Computed values

compound; space group; case; functional; work function [eV]; experimental value
LaRhPd; Imma, No. 74; (001) slab, 2 Pd termination above La; r2SCAN; 3.9; -
CdSnSbAs; Cc, No. 9; (110) slab, Sb termination above Cd, Sb and Sn; r²SCAN+rVV10; 4.2; -
Zr3NiO; Cmcm, No. 63; (001) slab, O termination above Zr; r2SCAN; 3.2; -
ortho-II Ba4Y2Cu6O13; -; (011) slab, O (out of CuO3) termination above Cu; r2SCAN; 5.0; -
SrGaSn; P6_3/mmc, No. 194; (0001) slab, Sn termination above Ga; r2SCAN; 5.0; -
YNi2B2C; I4/mmm, No. 139; (001) slab, YC termination above B; r2SCAN; 2.9; -
La4AsSe3; I4/mmm, No. 139; (101) slab, half a layer of LaSe termination above LaSe and LaAs; r²SCAN+rVV10; 2.3; -
Ca2MgRh4Ge3; P-4m2, No. 115; (001) slab, half a layer of Ca termination above Ge; r2SCAN; 2.6; -
MnIr4; I4/m, No. 87; (101) slab, Ir termination above Ir, Ir and Ir; r2SCAN; 5.2; -
NaCl-type PaN; -; (111) slab, half a layer of N termination above Pa; r2SCAN; 3.7; -
La5Sn3O; I4/mcm, No. 140; (101) slab, half a layer of La termination above Sn; r2SCAN; 2.6; -
HoB12; Fm-3m; (110) surface, ending in half a plane of HoB2 over 5 B; r2SCAN; 3.6; HoB12 (phase not stated): work function 4.43 eV (compact sample, effective value at 1900 K, thermionic emission)
pyrite PtP2; -; (111) slab, 3 P termination above P; r2SCAN; 5.2; -
Zr6CuBi2; P-62m, No. 189; (0001) slab, Zr3Bi2 termination above Zr3Cu; r2SCAN; 3.8; -
MnPtAl; P63/mmc; (10-11) surface, ending in Al over Pt; r2SCAN; 4.4; -
Si(CN2)2; Pn-3m; (100) surface, ending in half a plane of Si over 2 N; r2SCAN; 7.2; -